Formula & Space group & Case & Functional & Result \\
\hline
NiFeCu$_2$Co$_6$ & Amm2, orthorhombic & cell parameters taken from Co$_6$Pd$_2$FeNi & GAM & DOS near E$_F$ (about ±0.2 eV) 0.955 states/eV per atom; spin polarisation near the Fermi level -69.27 %; maximum atom-resolved spin moment 2.887 μ_B \\
WCuSe$_4$ & P2/c, monoclinic & - & HSE & calculated E$_g$ 0.00 eV \\